crystal  symmetry  functional  result
lithium thioantimonate  No. 121  r2SCAN+rVV10  net magnetic moment μ 0.0 Bohr magnetons per atom
CaN4  No. 65  DFT (r2SCAN)  incompressibility 45 GPa